Relaxed structures from a DFT study of an As vacancy near the interface of Al2O3 on cation-terminated In0.5Ga0.5As(001)

They can include metastable forms and reference structures, such as a clean host or a free molecule. Learned potentials proposed many of the starting structures, and made any amorphous part.

A periodic cell (Al58As47Ga28H2In28O98, charge -2, net moment 1 μB), relaxed in r2SCAN:
261
Lattice="11.849 0 0 0 11.7451 0 0.4268 0.5867 31.418" pbc="T T T"
In 0.486 0.137 0.112
Ga 9.085 3.161 0.108
In 6.518 5.671 0.05
O 7.884 10.624 0.147
Ga 2.671 3.369 0.269
In 11.417 6.646 0.302
In 6.138 0.094 0.481
Ga 2.924 9.207 0.893
Ga 8.979 9.308 0.883
As 4.38 4.795 1.544
As 7.643 1.856 1.682
As 10.244 4.742 1.679
As 1.681 1.738 1.846
As 7.531 7.511 1.771
As 1.541 7.523 1.864
As 10.553 10.816 1.909
As 4.424 10.683 2.042
In 5.923 3.327 3.131
In 0.047 3.273 3.178
Ga 3.096 6.133 3.238
Ga 9.03 0.412 3.259
Ga 8.872 6.116 3.287
In 6.005 9.008 3.329
Ga 3.008 0.431 3.428
In 0.094 9.181 3.384
As 7.642 10.593 4.65
As 1.695 4.683 4.681
As 10.306 7.607 4.696
As 4.453 1.869 4.774
As 10.306 1.885 4.754
As 7.499 4.692 4.751
As 4.335 7.644 4.765
As 1.677 10.671 4.834
In 6.043 0.304 6.176
Ga 8.922 3.28 6.236
In 0.103 6.18 6.186
Ga 8.966 9.112 6.157
Ga 3.024 9.176 6.233
In 11.898 0.424 6.287
Ga 3.038 3.288 6.264
In 5.92 6.168 6.28
As 1.664 7.714 7.622
As 7.603 7.664 7.634
As 10.302 10.587 7.636
As 7.579 1.785 7.693
As 10.349 4.701 7.66
As 4.426 10.619 7.667
As 1.641 1.901 7.786
As 4.281 4.776 7.792
Ga 3.027 0.327 9.139
Ga 8.957 0.282 9.136
Ga 9.03 6.22 9.105
In 6.032 9.136 9.131
In 11.845 9.068 9.128
In 5.954 3.27 9.159
Ga 2.827 6.264 9.298
In 11.929 3.405 9.399
As 1.674 10.528 10.546
As 10.331 1.703 10.602
As 4.34 1.812 10.632
As 7.667 4.697 10.552
As 4.484 7.624 10.556
As 7.664 10.521 10.603
As 10.541 7.39 10.652
In 1.057 5.468 11.235
In 6.05 0.312 12.026
In 6.064 6.134 12.044
Ga 9.068 8.917 11.988
Ga 3.024 8.991 11.98
In 11.947 0.228 12.063
Ga 2.866 3.288 12.083
Ga 9.076 3.273 12.068
As 10.592 4.779 13.33
As 1.643 7.375 13.297
As 4.415 10.477 13.349
As 7.674 1.793 13.48
As 4.457 4.617 13.483
As 10.343 10.419 13.473
As 1.649 1.739 13.553
As 7.699 7.537 13.562
Ga 3.085 11.932 14.768
Ga 9.128 5.967 14.946
Ga 3.083 6.109 14.864
In 11.86 8.8 14.887
In 6.022 9.091 14.856
Ga 9.022 11.986 14.86
In 6.008 3.144 14.998
In 11.87 3.237 15.016
As 1.593 10.571 16.148
As 4.503 1.437 16.326
As 7.485 10.722 16.282
As 1.792 4.662 16.42
As 4.523 7.525 16.357
As 10.385 1.559 16.463
As 7.708 4.499 16.488
As 10.405 7.38 16.628
Ga 2.919 9.001 17.392
Ga 8.793 9.068 17.457
Ga 3.073 2.892 17.596
In 6.463 6.395 17.744
In 0.445 0.44 17.949
Ga 8.896 2.782 17.968
In 6.101 0.368 18.236
In 0.514 6.134 18.21
O 1.563 7.943 18.164
O 7.417 8.118 18.367
O 1.637 2.082 18.572
O 7.859 1.468 18.915
O 4.341 3.312 18.933
H 9.67 3.634 19.015
O 2.825 9.997 19.074
O 8.774 10.13 19.099
O 3.401 6.011 19.501
O 4.365 0.678 19.607
Al 1.373 8.945 19.574
O 0.75 4.611 19.738
Al 7.244 9.267 19.716
O 5.742 10.207 19.657
Al 4.609 4.826 19.758
O 6.103 5.812 19.771
O 11.531 9.328 19.831
O 11.677 11.754 19.911
Al 1.178 2.94 20.042
Al 10.215 10.623 20.092
Al 4.061 10.761 20.12
O 11.831 6.967 20.483
Al 4.399 2.236 20.551
Al 8.043 1.469 20.724
O 11.506 2.489 20.828
O 6.304 2.202 20.89
O 2.302 8.317 20.95
Al 3.133 6.808 20.977
O 9.608 0.485 21.095
O 2.623 2.923 21.076
Al 0.499 5.508 21.216
O 7.235 8.199 21.176
Al 6.232 6.705 21.329
Al 11.042 8.338 21.333
O 4.784 4.024 21.36
O 9.629 9.545 21.408
O 8.602 3.09 21.491
Al 11.468 0.811 21.573
O 3.223 10.623 21.794
Al 10.332 3.275 21.936
Al 6.74 3.689 21.887
O 7.38 11.931 21.915
O 2.162 5.656 21.979
O 4.588 6.933 21.973
O 4.335 1.216 22.173
O 10.999 4.905 22.21
O 6.968 5.439 22.342
O 1.273 0.919 22.379
Al 3.107 4.074 22.418
O 9.922 7.391 22.47
Al 8.523 8.555 22.479
O 0.369 9.051 22.525
Al 2.187 9.253 22.46
Al 6.019 1.098 22.591
Al 9.02 11.492 22.784
Al 2.905 12.117 22.806
O 10.902 11.447 23.006
O 11.036 2.36 23.282
O 6.56 2.704 23.345
Al 10.322 6.017 23.464
O 1.64 3.744 23.602
O 2.91 8.105 23.631
O 4.189 4.757 23.685
O 8.579 9.966 23.657
Al 1.049 2.063 23.776
Al 3.831 6.563 23.777
O 7.625 7.691 23.825
Al 11.836 10.231 23.809
O 8.878 1.156 23.945
Al 7.326 5.984 24.022
O 1.817 10.334 24.07
O 8.991 5.176 24.234
O 6.204 0.467 24.369
O 2.823 1.288 24.353
O 11.776 6.356 24.441
Al 7.372 1.779 24.579
Al 1.209 5.1 24.72
O 5.284 6.814 24.738
Al 10.336 1.694 24.909
Al 8.193 8.948 25.086
Al 2.422 8.98 25.094
O 12.115 1.447 25.233
Al 5.06 4.693 25.241
O 6.826 4.809 25.242
O 2.651 5.94 25.244
O 11.043 9.567 25.233
O 6.369 9.556 25.385
O 9.488 7.579 25.56
Al 8.556 4.154 25.721
Al 11.418 7.772 25.702
O 10.257 3.369 25.809
Al 3.718 1.483 25.875
Al 5.411 8.168 25.886
Al 6.105 11.242 25.854
O 7.855 2.527 26.042
O 4.643 3.057 25.963
O 1.26 8.32 26.213
O 3.743 8.762 26.222
O 9.769 0.513 26.289
O 1.053 4.308 26.31
O 4.6 11.826 26.535
O 8.603 9.718 26.683
Al 10.303 10.518 26.694
Al 0.767 1.054 26.839
O 4.543 5.387 26.91
Al 2.633 5.119 27.016
O 2.419 1.505 27.12
Al 11.444 3.672 27.106
O 11.152 6.581 27.063
Al 9.387 6.673 27.066
O 6.573 7.494 27.089
O 12.124 11.181 27.068
O 6.973 12.062 27.214
O 8.719 5.072 27.258
Al 8.476 1.309 27.382
Al 2.616 8.108 27.607
Al 4.868 3.684 27.737
O 11.572 2.068 27.876
O 1.928 6.465 27.982
Al 7.63 8.869 28.031
Al 5.6 6.361 28.144
O 3.116 3.826 28.206
O 10.829 9.47 28.212
O 4.169 7.579 28.433
O 6.046 9.735 28.433
Al 5.436 12.118 28.362
O 4.929 2.108 28.466
O 8.727 2.702 28.524
O 6.258 4.649 28.491
Al 12.119 6.223 28.467
O 8.866 7.494 28.471
Al 12.233 10.414 28.623
Al 7.999 4.259 28.735
O 11.764 4.508 28.694
O 1.979 9.533 28.701
Al 3.095 1.97 28.761
O 9.266 12.097 28.851
O 3.724 11.915 29.144
Al 10.643 1.378 29.261
Al 5.201 8.593 29.445
Al 9.989 8.504 29.469
O 8.438 9.545 29.504
O 11.44 7.211 29.692
O 11.798 11.759 29.739
O 6.2 7.148 29.755
Al 3.036 10.493 29.782
Al 8.095 11.201 29.809
O 6.528 12.046 29.844
O 1.726 2.146 29.914
Al 0.651 3.555 30.039
O 8.327 4.789 30.442
O 10.902 2.686 30.567
O 4.194 9.407 30.606
H 4.118 3.298 30.698
O 1.498 4.69 31.059
O 10.446 8.848 31.184
O 2.154 10.807 31.264

A periodic cell (Al58As47Ga28H2In28O98, charge +2, net moment 1 μB), relaxed in r2SCAN:
261
Lattice="11.849 0 0 0 11.7451 0 0.4268 0.5867 31.418" pbc="T T T"
In 0.471 0.14 0.033
In 6.552 5.638 0.005
Ga 9.119 3.155 0.096
O 7.886 10.621 0.129
Ga 2.659 3.334 0.221
In 11.458 6.65 0.272
In 6.153 0.101 0.445
Ga 8.997 9.312 0.835
Ga 2.934 9.216 0.861
As 4.397 4.774 1.527
As 7.665 1.849 1.679
As 10.278 4.755 1.661
As 7.555 7.498 1.738
As 1.694 1.701 1.825
As 1.559 7.534 1.865
As 10.563 10.826 1.889
As 4.44 10.688 2.018
In 0.064 3.261 3.111
In 5.947 3.324 3.099
Ga 9.048 0.416 3.241
Ga 3.122 6.131 3.189
Ga 8.911 6.125 3.24
In 6.033 9.012 3.26
Ga 3.031 0.417 3.402
In 0.109 9.203 3.352
As 1.712 4.674 4.633
As 7.656 10.59 4.626
As 10.341 1.898 4.739
As 7.576 4.669 4.718
As 10.32 7.63 4.68
As 4.355 7.658 4.722
As 4.468 1.867 4.753
As 1.685 10.682 4.846
In 6.066 0.306 6.134
In 11.93 6.13 6.103
In 6.016 6.208 6.14
Ga 8.988 9.142 6.135
Ga 3.009 3.257 6.192
Ga 8.982 3.28 6.243
Ga 3.063 9.186 6.195
In 11.928 0.476 6.287
As 4.436 4.692 7.639
As 1.635 7.691 7.574
As 7.606 7.688 7.605
As 4.431 10.639 7.645
As 10.344 10.605 7.619
As 7.621 1.767 7.662
As 10.399 4.715 7.697
As 1.639 1.982 7.835
Ga 3.334 6.494 8.784
Ga 9.003 6.236 9.05
Ga 3.011 0.337 9.1
Ga 9.02 0.323 9.117
In 11.883 9.118 9.124
In 6.037 9.169 9.104
In 6.066 3.269 9.151
In 0.21 3.622 9.515
As 1.676 10.567 10.541
As 4.455 1.74 10.562
As 10.405 1.796 10.565
As 7.705 4.719 10.552
As 4.466 7.622 10.583
As 10.396 7.551 10.59
As 7.687 10.546 10.578
In 0.203 5.745 11.708
In 11.904 0.242 12.05
Ga 2.955 9.017 11.988
Ga 9.003 9.008 12.043
In 6.081 0.251 12.058
Ga 9.018 3.203 12.059
In 6.101 6.124 12.053
Ga 3.284 2.928 12.308
As 1.602 7.432 13.348
As 4.387 10.463 13.347
As 1.61 1.75 13.548
As 7.638 1.787 13.502
As 10.408 4.647 13.508
As 4.453 4.67 13.498
As 10.331 10.462 13.497
As 7.663 7.58 13.572
Ga 3.083 11.944 14.794
Ga 3.016 6.111 14.922
In 5.99 9.123 14.91
Ga 9.005 12.012 14.906
Ga 9.054 6.061 15.048
In 11.825 8.863 14.967
In 5.997 3.161 15.054
In 11.903 3.237 15.15
As 1.584 10.611 16.167
As 4.501 1.437 16.337
As 7.461 10.755 16.301
As 4.496 7.53 16.358
As 10.383 1.55 16.501
As 7.683 4.537 16.515
As 1.779 4.693 16.494
As 10.399 7.415 16.671
Ga 2.911 9.023 17.41
Ga 8.773 9.104 17.49
Ga 3.078 2.883 17.64
In 6.432 6.426 17.795
In 0.446 0.435 18.022
Ga 8.896 2.79 18.018
O 1.531 7.99 18.146
In 6.097 0.377 18.317
In 0.526 6.172 18.341
O 7.384 8.158 18.366
O 1.623 2.095 18.571
O 7.868 1.476 18.923
O 4.352 3.322 18.926
H 9.662 3.705 19.005
O 2.825 10.02 19.063
O 8.763 10.159 19.1
O 3.374 6.012 19.495
O 4.34 0.696 19.586
Al 1.366 8.981 19.583
O 5.748 10.252 19.651
O 0.751 4.6 19.763
Al 4.586 4.829 19.779
O 6.078 5.824 19.775
Al 7.242 9.287 19.752
O 11.513 9.323 19.816
O 11.68 11.751 19.946
Al 1.17 2.928 20.071
Al 10.207 10.633 20.124
Al 4.051 10.781 20.139
O 11.816 6.939 20.455
Al 4.399 2.235 20.582
Al 8.036 1.464 20.755
O 11.479 2.488 20.807
O 6.297 2.193 20.884
O 2.289 8.312 20.932
Al 3.121 6.804 20.987
O 9.597 0.476 21.107
O 2.626 2.916 21.077
O 7.219 8.2 21.179
Al 0.488 5.495 21.252
Al 11.027 8.326 21.326
O 4.776 4.014 21.363
Al 6.224 6.704 21.352
O 9.608 9.521 21.391
O 8.591 3.087 21.49
Al 11.445 0.84 21.64
O 3.213 10.606 21.781
Al 10.319 3.277 21.939
Al 6.734 3.678 21.903
O 7.367 11.915 21.919
O 2.152 5.651 21.982
O 4.576 6.92 21.971
O 4.33 1.176 22.165
O 10.987 4.897 22.23
O 6.955 5.428 22.346
O 1.276 0.914 22.38
Al 3.096 4.068 22.434
O 9.923 7.378 22.459
Al 8.52 8.542 22.488
O 0.362 9.041 22.507
Al 2.18 9.236 22.459
Al 6.008 1.071 22.62
Al 9.001 11.487 22.812
Al 2.895 12.085 22.821
O 10.884 11.427 23.021
O 11.036 2.298 23.236
O 6.543 2.685 23.352
Al 10.307 6.021 23.487
O 1.63 3.739 23.6
O 2.907 8.089 23.624
O 4.188 4.742 23.688
O 8.578 9.953 23.661
Al 1.074 2.049 23.789
Al 3.832 6.549 23.797
O 7.625 7.679 23.821
Al 11.831 10.212 23.807
O 8.856 1.165 23.95
Al 7.3 5.978 24.035
O 1.822 10.326 24.049
O 8.975 5.165 24.23
O 6.193 0.454 24.382
O 2.824 1.279 24.353
O 11.781 6.353 24.436
Al 7.35 1.777 24.608
Al 1.212 5.099 24.726
O 5.306 6.795 24.73
Al 10.338 1.672 24.895
Al 8.197 8.931 25.092
Al 2.43 8.974 25.089
O 12.115 1.447 25.231
Al 5.062 4.652 25.241
O 6.825 4.776 25.245
O 2.662 5.931 25.249
O 11.046 9.548 25.232
O 6.376 9.537 25.39
O 9.491 7.556 25.547
Al 8.561 4.136 25.705
Al 11.429 7.764 25.698
O 10.26 3.351 25.775
Al 3.715 1.46 25.88
Al 5.419 8.148 25.886
Al 6.095 11.215 25.858
O 4.648 3.026 25.968
O 7.85 2.515 26.079
O 1.271 8.311 26.208
O 3.754 8.749 26.213
O 9.771 0.492 26.27
O 1.059 4.301 26.31
O 4.592 11.803 26.547
O 8.612 9.692 26.694
Al 10.307 10.499 26.693
Al 0.758 1.049 26.841
O 4.558 5.359 26.912
Al 2.642 5.105 27.02
O 2.414 1.491 27.123
Al 11.438 3.669 27.084
Al 9.395 6.648 27.055
O 11.16 6.571 27.053
O 6.587 7.472 27.089
O 12.115 11.174 27.062
O 6.964 12.043 27.211
O 8.754 5.031 27.254
Al 8.479 1.261 27.36
Al 2.619 8.098 27.596
Al 4.883 3.663 27.737
O 11.575 2.077 27.876
O 1.94 6.453 27.985
Al 7.647 8.832 28.035
Al 5.616 6.331 28.132
O 3.125 3.812 28.216
O 10.834 9.454 28.215
Al 12.128 6.214 28.448
O 4.181 7.567 28.42
Al 5.426 12.106 28.351
O 4.935 2.095 28.479
O 6.298 4.61 28.482
O 8.881 7.457 28.471
O 6.079 9.716 28.458
O 8.858 2.654 28.551
Al 12.218 10.425 28.623
Al 3.101 1.957 28.75
Al 8.044 4.21 28.716
O 11.76 4.503 28.685
O 1.966 9.526 28.697
O 9.24 12.037 28.815
Al 10.534 1.442 29.212
O 3.722 11.907 29.15
Al 5.205 8.571 29.439
Al 10.006 8.476 29.46
O 8.446 9.49 29.538
O 11.449 7.187 29.689
O 11.748 11.792 29.719
O 6.194 7.115 29.756
Al 3.03 10.478 29.762
Al 8.074 11.151 29.779
O 6.525 12.034 29.838
O 1.753 2.154 29.937
Al 0.649 3.55 30.01
O 8.345 4.748 30.439
O 10.906 2.692 30.581
O 4.19 9.393 30.6
H 4.172 3.319 30.699
O 1.485 4.67 31.075
O 10.484 8.839 31.183
O 2.147 10.801 31.255

A periodic cell (Al58As47Ga28H2In28O98, charge -3), relaxed in r2SCAN:
261
Lattice="11.849 0 0 0 11.7451 0 0.4268 0.5867 31.418" pbc="T T T"
In 0.474 0.141 0.122
Ga 9.075 3.165 0.11
In 6.515 5.675 0.06
O 7.879 10.633 0.143
Ga 2.664 3.376 0.27
In 11.411 6.644 0.302
In 6.13 0.096 0.482
Ga 2.912 9.21 0.899
Ga 8.97 9.312 0.882
As 4.361 4.804 1.531
As 7.631 1.861 1.676
As 10.236 4.742 1.675
As 1.671 1.744 1.845
As 7.519 7.52 1.77
As 1.529 7.523 1.86
As 10.541 10.819 1.907
As 4.416 10.683 2.041
In 5.894 3.327 3.117
In 11.88 3.269 3.188
Ga 3.078 6.131 3.242
Ga 9.019 0.415 3.26
Ga 8.863 6.121 3.282
In 5.99 9.008 3.34
Ga 2.994 0.425 3.429
In 0.078 9.179 3.384
As 7.633 10.595 4.646
As 1.683 4.677 4.682
As 7.473 4.694 4.715
As 10.294 7.606 4.691
As 4.444 1.859 4.765
As 10.29 1.88 4.757
As 4.312 7.644 4.765
As 1.66 10.666 4.829
In 6.03 0.296 6.183
Ga 8.882 3.284 6.213
In 11.93 6.167 6.191
Ga 8.956 9.113 6.161
Ga 2.996 9.172 6.244
In 11.892 0.42 6.301
Ga 3.02 3.261 6.264
In 5.917 6.166 6.263
As 10.28 4.709 7.62
As 1.642 7.701 7.628
As 7.574 7.675 7.622
As 10.3 10.572 7.642
As 7.572 1.777 7.686
As 4.402 10.62 7.668
As 1.611 1.909 7.795
As 4.303 4.745 7.758
Ga 8.955 0.276 9.141
Ga 9.011 6.243 9.105
In 6.012 9.14 9.135
Ga 3.01 0.336 9.151
In 5.949 3.244 9.176
Ga 2.866 6.233 9.236
In 11.809 9.027 9.167
In 11.876 3.49 9.367
As 7.677 4.674 10.542
As 4.491 7.589 10.545
As 1.679 10.494 10.536
As 10.349 1.698 10.571
As 7.634 10.534 10.598
As 4.34 1.8 10.662
As 10.493 7.372 10.696
In 1.359 5.184 11.168
Ga 9.038 8.921 11.946
In 6.037 0.299 12.04
In 6.084 6.105 12.041
Ga 3.019 8.941 11.978
In 11.962 11.962 12.04
Ga 9.089 3.241 12.063
Ga 2.934 3.304 12.173
As 1.635 7.289 13.241
As 10.61 4.751 13.315
As 4.425 10.422 13.353
As 10.354 10.393 13.445
As 7.699 1.752 13.491
As 1.702 1.669 13.553
As 4.57 4.574 13.55
As 7.703 7.521 13.564
Ga 3.143 6.106 14.815
In 11.883 8.755 14.827
Ga 3.082 11.846 14.787
Ga 9.132 5.92 14.92
In 6.02 9.045 14.881
Ga 9.053 11.939 14.86
In 11.863 3.14 14.955
In 6.081 3.1 15.055
As 1.585 10.501 16.168
As 4.527 1.371 16.329
As 1.877 4.539 16.288
As 7.504 10.686 16.29
As 4.494 7.513 16.401
As 10.413 1.499 16.481
As 7.756 4.476 16.532
As 10.408 7.35 16.591
Ga 2.856 8.952 17.484
Ga 8.805 9.04 17.481
Ga 3.109 2.832 17.591
In 6.462 6.376 17.735
In 0.496 0.389 17.978
Ga 8.933 2.744 17.973
In 0.557 5.988 17.955
O 1.525 7.815 18.202
In 6.098 12.076 18.246
O 7.42 8.094 18.384
O 1.635 2.101 18.571
O 7.861 1.449 18.92
O 4.357 3.297 18.938
H 9.723 3.557 19.038
O 2.734 9.925 19.118
O 8.743 10.121 19.134
O 3.447 6.013 19.518
O 4.329 0.654 19.625
O 5.693 10.178 19.648
O 0.729 4.686 19.698
Al 1.21 8.665 19.686
Al 7.208 9.261 19.709
Al 4.638 4.812 19.758
O 6.135 5.795 19.785
O 11.426 9.332 19.831
O 11.673 11.762 19.932
Al 1.176 3 20.016
Al 3.992 10.726 20.103
Al 10.184 10.665 20.096
Al 4.392 2.226 20.547
O 11.988 7.148 20.604
Al 8.046 1.482 20.723
O 11.524 2.528 20.826
O 6.305 2.2 20.888
Al 3.19 6.809 20.994
O 2.38 8.321 20.997
O 9.616 0.531 21.099
O 2.616 2.962 21.06
Al 0.534 5.587 21.185
O 7.237 8.214 21.187
Al 6.253 6.704 21.332
O 4.797 4.027 21.368
Al 11.008 8.433 21.403
O 8.602 3.118 21.484
O 9.602 9.661 21.495
Al 11.476 0.843 21.567
O 3.225 10.652 21.818
Al 10.339 3.32 21.916
Al 6.743 3.697 21.88
O 7.384 11.932 21.908
O 2.19 5.664 21.975
O 4.625 6.94 22.006
O 4.331 1.257 22.185
O 11.003 4.971 22.15
O 6.99 5.444 22.348
O 1.275 0.95 22.385
Al 3.12 4.087 22.417
O 9.901 7.442 22.471
Al 8.487 8.601 22.507
O 0.384 9.139 22.533
Al 2.21 9.28 22.475
Al 6.022 1.108 22.578
Al 9.032 11.48 22.771
Al 2.908 12.149 22.81
O 10.911 11.503 23.038
O 11.035 2.423 23.283
O 6.566 2.713 23.338
Al 10.332 6.048 23.439
O 1.644 3.77 23.604
O 4.192 4.773 23.694
O 2.917 8.128 23.657
O 8.551 9.992 23.702
Al 1.045 2.096 23.774
Al 3.832 6.579 23.789
O 7.612 7.705 23.841
Al 11.861 10.297 23.839
O 8.88 1.165 23.93
Al 7.351 5.99 24.018
O 1.835 10.367 24.108
O 9.015 5.195 24.227
O 6.202 0.477 24.362
O 2.822 1.321 24.357
O 11.777 6.384 24.428
Al 7.378 1.783 24.566
Al 1.207 5.121 24.719
O 5.27 6.821 24.769
Al 10.333 1.703 24.889
Al 2.425 9.003 25.115
Al 8.179 8.96 25.111
O 12.112 1.456 25.223
Al 5.07 4.723 25.246
O 6.84 4.826 25.24
O 11.045 9.59 25.234
O 2.646 5.956 25.252
O 6.356 9.566 25.403
O 9.485 7.601 25.568
Al 8.565 4.162 25.717
Al 11.416 7.794 25.703
O 10.256 3.376 25.809
Al 6.1 11.259 25.849
Al 3.72 1.508 25.875
Al 5.402 8.179 25.908
O 7.856 2.536 26.029
O 4.649 3.079 25.966
O 1.257 8.334 26.224
O 3.74 8.78 26.249
O 9.766 0.523 26.281
O 1.047 4.322 26.307
O 4.597 11.846 26.532
O 8.597 9.731 26.701
Al 10.297 10.532 26.696
Al 0.766 1.066 26.831
O 4.542 5.402 26.919
Al 2.631 5.131 27.015
O 2.416 1.521 27.117
Al 11.44 3.68 27.104
O 11.152 6.591 27.057
Al 9.387 6.685 27.069
O 6.573 7.503 27.1
O 12.124 11.194 27.068
O 6.97 12.075 27.21
O 8.721 5.082 27.255
Al 8.474 1.321 27.373
Al 2.612 8.116 27.621
Al 4.864 3.698 27.739
O 11.568 2.075 27.87
O 1.925 6.473 27.987
Al 7.627 8.876 28.045
O 3.111 3.837 28.204
Al 5.598 6.371 28.156
O 10.829 9.479 28.21
O 4.166 7.584 28.446
O 6.044 9.74 28.443
Al 5.433 12.133 28.36
O 4.923 2.121 28.465
O 8.714 2.712 28.514
O 6.256 4.659 28.493
Al 12.114 6.23 28.465
O 8.867 7.502 28.476
Al 12.233 10.423 28.621
Al 7.997 4.27 28.733
O 11.756 4.515 28.691
O 1.977 9.543 28.707
Al 3.089 1.983 28.762
O 9.266 12.107 28.843
O 3.721 11.925 29.141
Al 10.647 1.38 29.259
Al 9.991 8.513 29.471
Al 5.198 8.6 29.457
O 8.442 9.557 29.508
O 11.439 7.221 29.687
O 11.796 11.764 29.739
O 6.202 7.158 29.761
Al 3.035 10.506 29.788
Al 8.094 11.214 29.807
O 6.527 12.059 29.839
O 1.714 2.15 29.905
Al 0.642 3.56 30.037
O 8.326 4.797 30.437
O 10.895 2.69 30.559
O 4.188 9.417 30.61
H 4.096 3.289 30.693
O 1.492 4.698 31.05
O 10.442 8.851 31.185
O 2.15 10.817 31.266
